compound & symmetry & system & method & magnetization M [μB per atom] \\
\hline
ScZrCuZn & P4mm & - & GGA-PBEsol & 0.07 \\
TiIrCoAl & F-43m & at 4 GPa & MS-PBEl & 0.25 \\